Calculated properties

crystal, space group, theory, remark, net magnetization [μ_B/atom]
Mo2IrB2, Pnnm, r2SCAN, -, 0.00
Rb2NaGdCl6, I4/m, r2SCAN, the magnetic order is undecided, 0.70
CsRbBa2Br6, Immm, r2SCAN, -, 0.00
Mg5Ni3Sb, C2, r2SCAN, -, 0.00
YScMgZn, F-43m, PBE, -, 0.00
CdAu2O2, C2/c, r2SCAN, -, 0.00
LaTi2Ge2, I4/mmm, r2SCAN+rVV10, the magnetic order is undecided, 0.44
NaYCl4, P2/m, r2SCAN+rVV10, -, 0.00
K2CuMnF6, P4/mmm, r2SCAN+U, -, 0.40
KPbIO6, P312, r2SCAN, -, 0.00
CsHf2Se6, Immm, r2SCAN+rVV10, -, 0.00
HfZr2I6, P2_1/m, r2SCAN+rVV10, -, 0.00
Cs2CeInI6, Fm-3m, r2SCAN+U, the magnetic order is undecided, 0.00
Mn3PbBi2, P6_3/mmc, r2SCAN, -, 1.88
RbPb2AuO4, P4mm, HSE06, -, 0.00
Tl3TaS4, Pmn2_1, r2SCAN, -, 0.00